Computed values

* reaction IrO(MeCp)* → Ir(MeCp)* + O* on Ir(100): rev-vdW-DF2 (remark: this method puts whole depositions too far uphill; an adsorbate's ring lies on the surface, and has nearly left its metal) reaction energy at infinite separation of the adsorbed species -0.34 eV